Calculated properties

compound & case & method & remark & result \\
\hline
gaseous Rh(O2CH)3⁺ & doublet, cation of: tris(formato)rhodium & ωB97X-D3(BJ) & - & Rh–O distance (center to ligand) 1.999 angstrom; O-Rh-O bond angle (min.) 65 degrees; largest O–Rh–O bond angle 167 degrees \\
intermediate of the gas-phase ligand exchange Rh(acac)(cod) + Al(CH3)3 → Rh(CH3)(cod) + Al(acac)(CH3)2 & singlet, with both the old and the new bonds; acac: acetylacetonate, cod: 1,5-cyclooctadiene & ωB97X-D3(BJ) & - & length of the Rh–O bond that is cleaved in the reaction 2.09 angstrom; MBO of the Rh–O bond that breaks in the reaction 0.28; length of the Al–C bond that is cleaved in the reaction 2.26 angstrom; MBO of the Al–C bond that breaks in the reaction 0.42; d(Rh–C) for the bond formed by the reaction 2.13 angstrom; Mayer bond order for the rhodium–carbon bond established in the course of the reaction 0.72 \\
gaseous Rh(acac)(cod)⁻ & doublet, anion of: (acetylacetonato)(1,5-cyclooctadiene)rhodium & ωB97X-D3(BJ) & the ion is at best metastable & Rh–O distance (center to ligand) 2.221 angstrom; shortest Rh–C bond length (central atom to ligand) 2.051 angstrom; maximum Rh–C distance (central atom to ligand) 2.137 angstrom; ∠O–Rh–O 86 degrees; O-Rh-cod angle 137 degrees \\
gaseous Rh(thd)⁻ & doublet, anion of: (2,2,6,6-tetramethyl-3,5-heptanedionato)rhodium & ωB97X-D3(BJ) & a ground state's spin is unsure & Rh–O distance (center to ligand) 2.164 angstrom; ∠O–Rh–O 90 degrees \\
transition state of the gas-phase ligand exchange Rh(acac)(cod) + Al(CH3)3 → Rh(CH3)(cod) + Al(acac)(CH3)2 & singlet path, step 2 of 2; acac: acetylacetonate, cod: 1,5-cyclooctadiene & ωB97X-D3(BJ) & - & length of the Rh–O bond that is cleaved in the reaction 2.09 angstrom; MBO of the Rh–O bond that breaks in the reaction 0.23; length of the Al–C bond that is cleaved in the reaction 2.39 angstrom; MBO of the Al–C bond that breaks in the reaction 0.30; d(Rh–C) for the bond formed by the reaction 2.10 angstrom; Mayer bond order for the rhodium–carbon bond established in the course of the reaction 0.82 \\
gaseous Rh(OAc)3⁺ & doublet, cation of: tris(acetato)rhodium & ωB97X-D3(BJ) & - & Rh–O distance (center to ligand) 1.993 angstrom; O-Rh-O bond angle (min.) 65 degrees; largest O–Rh–O bond angle 167 degrees \\
reactant complex of the gas-phase ligand exchange Rh(acac)(cod) + Zn(C2H5)2 → Rh(C2H5)(cod) + Zn(C2H5)(acac) & singlet; acac: acetylacetonate, cod: 1,5-cyclooctadiene & ωB97X-D3(BJ) & - & length of the Rh–O bond that is cleaved in the reaction 2.04 angstrom; MBO of the Rh–O bond that breaks in the reaction 0.78; length of the Zn–C bond that is cleaved in the reaction 1.97 angstrom; MBO of the Zn–C bond that breaks in the reaction 0.98; d(Rh–C) for the bond formed by the reaction 3.82 angstrom; Mayer bond order for the rhodium–carbon bond established in the course of the reaction 0.00 \\
gas-phase protolysis Rh(acac)(cod) + HCOOH → Rh(HCOO)(cod) + Hacac & Hacac: acetylacetone (enol), acac: acetylacetonate, cod: 1,5-cyclooctadiene & ωB97X-D3(BJ) & - & new Rh–O bond length in the first product 2.14 angstrom; Mayer bond order of the new Rh-O bond in the first product 0.78; Hirshfeld charge q(Rh) in the first product 0.37 e; H–O internuclear separation for the new bond in the second-listed product 1.01 angstrom; Mayer's bond order for the new hydrogen-oxygen bond in the second-listed product 0.86 \\
product complex of the gas-phase protolysis Rh(acac)(cod) + N2H4 → Rh(NH2NH)(cod) + Hacac & singlet; Hacac: acetylacetone (enol), acac: acetylacetonate, cod: 1,5-cyclooctadiene & ωB97X-D3(BJ) & - & length of the Rh–O bond that is cleaved in the reaction 3.45 angstrom; MBO of the Rh–O bond that breaks in the reaction 0.03; length of the H–N bond that is cleaved in the reaction 1.66 angstrom; MBO of the H–N bond that breaks in the reaction 0.11; d(Rh–N) for the bond formed by the reaction 2.01 angstrom; Mayer bond order for the rhodium–nitrogen bond established in the course of the reaction 1.11 \\
gaseous RhOBr2 & name: dibromooxorhodium & ωB97X-D3(BJ) & - & interatomic distance d(Rh-O) 1.623 angstrom; Rh–Br distance (center to ligand) 2.314 angstrom; ∠Br–Rh–Br 113 degrees; ∠Br–Rh–O 124 degrees \\
the gas-phase protolysis RhCl3 + HCOOH → Rh(HCOO)Cl2 + HCl & - & ωB97X-D3(BJ) & - & new Rh–O bond length in the first product 2.07 angstrom; Mayer bond order of the new Rh-O bond in the first product 1.01; Hirshfeld charge q(Rh) in the first product 0.55 e; H–Cl internuclear separation for the new bond in the second-listed product 1.28 angstrom; Mayer's bond order for the new hydrogen-chlorine bond in the second-listed product 0.99 \\
gas-phase silylation Rh(hfac)(CO)2 + SiH4 → Rh(SiH3)(CO)2 + Hhfac & Hhfac: hexafluoroacetylacetone (enol), hfac: hexafluoroacetylacetonate & ωB97X-D3(BJ) & - & Rh–O bond distance (reacting bond, first reactant) 2.05 angstrom; Rh–O Mayer bond order in the first reactant (reacting bond) 0.74; q$_{Hirshfeld}$(Rh) in the first reactant 0.25 e; separation between the H and Si atoms of the second reactant's reacting bond 1.48 angstrom; Mayer bond order of the second reactant's reacting hydrogen–silicon bond 0.96 \\
product complex of the gas-phase protolysis Rh(acac)3 + HI → Rh(acac)2I + Hacac & singlet; Hacac: acetylacetone (enol), acac: acetylacetonate & ωB97X-D3(BJ) & - & length of the Rh–O bond that is cleaved in the reaction 2.06 angstrom; MBO of the Rh–O bond that breaks in the reaction 0.29; length of the H–I bond that is cleaved in the reaction 4.20 angstrom; MBO of the H–I bond that breaks in the reaction 0.00; d(Rh–I) for the bond formed by the reaction 2.60 angstrom; Mayer bond order for the rhodium–iodine bond established in the course of the reaction 0.98 \\
gaseous Rh(hfac)(C2H4)2 & hfac: hexafluoroacetylacetonato & PBE0-D3(BJ) & - & coordination bond length Rh-O, central atom to ligand 2.052 angstrom; coordination bond length Rh-C, central atom to ligand 2.105 angstrom; IAO partial charge of the central Rh atom 0.68 e; net Bader charge on the Rh center 0.70 e \\
gaseous Rh(acac)(C4H6)⁺ & doublet, cation of: (acetylacetonato)(butadiene)rhodium & ωB97X-D3(BJ) & - & Rh–O distance (center to ligand) 1.981 angstrom; shortest Rh–C bond length (central atom to ligand) 2.165 angstrom; maximum Rh–C distance (central atom to ligand) 2.209 angstrom; C4H6-Rh-O angle 134 degrees; ∠O–Rh–O 93 degrees \\
gaseous Rh(dmae) & name: (2-dimethylaminoethoxo)rhodium & ωB97X-D3(BJ) & a ground state's spin is unsure & interatomic distance d(Rh-O) 1.953 angstrom; interatomic distance d(Rh-N) 2.125 angstrom; ∠N–Rh–O 86 degrees \\